Calculated properties

Q: What does HISS give for Pd2Ni3GeSi3 [Amm2]?
A: The density of states within about 0.4 eV of the Fermi energy is 0.238 states/eV per atom.

Q: What does PBEsol give for neutral gallium on the bismuth site in SrGaBi [Pnma] (24-atom cell)?
A: The density of states within about 0.4 eV of the Fermi energy is 0.298 states/eV per atom.

Task: estimate the GAM result for a rubidium dopant on a barium site in BaCa2Au2 [Cmc2_1] (1 in 6) (remark: doubtful: it includes the strain energy of another functional's geometry).
Answer: substitutional energy 0.77 eV

Task: estimate the r2SCAN result for an indium dopant on a calcium site in CaHgO2 [P6_3/mmc] (1 in 8).
Answer: lattice parameter a 3.549 angstrom, unit cell dimension c 12.51 angstrom, avg. dopant–NN distance (6 neighbors) 2.222 angstrom and volumetric strain based on volume per atom -1.122 %

Task: estimate the r2SCAN result for a nickel dopant on a palladium site in Ca2Pd2Cu [C2/m] (1 in 12).
Answer: density of states within about 0.4 eV of the Fermi energy 0.355 states/eV per atom

Task: estimate the r2SCAN result for Nb2W5 [R-3m].
Answer: lattice parameter a 4.522 angstrom, unit cell dimension c 19.46 angstrom, theoretical density 15.97 g/cm³, mean nearest-neighbour distance 2.741 angstrom and shortest interatomic distance 2.692 angstrom

Task: estimate the vdW-DF-cx result for a gallium dopant on a selenium site in YSeO3F [P2_1/c] (1 in 4) (remark: doubtful: it includes the strain energy of another functional's geometry).
Answer: substitutional energy -0.17 eV

When undoped La3NbO7 (phase not stated) is measured, the band gap is 3.9 eV (powder).
Task: estimate the PBE0 result for Bi substituting for Nb in La3NbO7 [Cmcm] (1 in 4).
Answer: calculated maximum gap around the Fermi energy 4.592 eV and calculated HOMO-LUMO gap 4.592 eV